We ran PET-MAD-S 1.6 (machine-learned potential) on SnSi4CGe4 in Cm (under biaxial strain of +1.6% in the (001) plane, other dimensions fixed) and found that its strain energy is 6.158 meV per atom and its average of the two in-plane principal stresses (tension taken as positive) is 3.024 GPa.
We ran PET-MAD-S 1.6 (machine-learned potential) on ordered Cd0.75Zn0.25Se in P3m1 (under uniaxial strain of +1.5% in the [11-20] direction) and found that its strain energy is 0.864 meV per atom and its σ (uniaxial, tension positive) is 0.709 GPa.
When Y4BiAsO4 in C2/m (-4.5% uniaxial strain along [010]) is calculated with MACE-MPA-0 (machine-learned potential), the strain energy is 10.78 meV per atom and the σ (uniaxial, tension positive) is -3.931 GPa.
When ordered Sn0.5Si0.5O2 in P2 (under uniaxial strain of -1% in the [010] direction) is calculated with PBEsol, the strain energy is 0.266 meV per atom and the σ (uniaxial, tension positive) is -0.312 GPa.
We ran PET-MAD-S 1.6 (machine-learned potential) on the rhodium iridium oxide RhIrO4 in Cmmm (-2% (100) biaxial strain) and found that its strain energy is 17.12 meV per atom and its average of the two in-plane principal stresses (tension taken as positive) is -13.64 GPa.
When Pt4CuAl10 intermetallic in I4/mmm (uniaxial [110] strain of +2.4%, laterally clamped) is calculated with SevenNet-l3i5 (machine-learned potential), the strain energy is 3.726 meV per atom and the σ (uniaxial, tension positive) is 2.813 GPa.
When ordered Mg0.5Zn0.5O in Pmc2_1 (under uniaxial strain of -0.8% in the [100] direction) is calculated with PBEsol, the strain energy is 0.315 meV per atom and the σ (uniaxial, tension positive) is -0.994 GPa.
We ran EAM (force field) on CoPd intermetallic in P-6m2 (under uniaxial strain of +1.5% in the [0001] direction) and found that its strain energy is 1.627 meV per atom and its σ (uniaxial, tension positive) is 2.645 GPa.
We ran LDA on the yttrium scandium tantalum oxide YScTa2O8 in P2 (under uniaxial strain of +0.75% in the [100] direction) and found that its strain energy is 0.382 meV per atom and its σ (uniaxial, tension positive) is 1.323 GPa.
We ran PBE on monoclinic Rb2MoO4 (uniaxial [100] strain of +2.25%, laterally clamped) (remark: doubtful: it includes the strain energy of another functional's geometry) and found that its strain energy is -4.042 meV per atom.
When anti-CdCl2-type Cs2O in R-3m (-1% biaxial strain in the (0001) plane) is calculated with AM05, the strain energy is 0.701 meV per atom and the average of the two in-plane principal stresses (tension taken as positive) is -0.325 GPa.
When wurtzite ZnTe (+0.5% (0001) biaxial strain) is calculated with PBE+D3(BJ), the strain energy is 0.470 meV per atom and the average of the two in-plane principal stresses (tension taken as positive) is 0.532 GPa.
We ran PBEsol on ordered In0.5Ga0.5As0.5P0.5 in Cm (-3% (010) biaxial strain) and found that its strain energy is 19.29 meV per atom and its average of the two in-plane principal stresses (tension taken as positive) is -4.271 GPa.
When ordered Sn0.5Ge0.5O2 in Cmmm (under uniaxial strain of +1.2% in the [010] direction) is calculated with rigid-ion Morse (force field), the strain energy is 2.135 meV per atom and the σ (uniaxial, tension positive) is 5.282 GPa.
When ordered Mg0.6Zn0.4S in Immm (under uniaxial strain of -2% in the [010] direction) is calculated with PET-OMat-S (machine-learned potential), the strain energy is 2.436 meV per atom and the σ (uniaxial, tension positive) is -2.361 GPa.
When the yttrium thallium zinc phosphide Y3TlZnP4 in P-43m (-0.8% (001) biaxial strain) is calculated with PBE, the strain energy is 0.726 meV per atom and the average of the two in-plane principal stresses (tension taken as positive) is -0.484 GPa.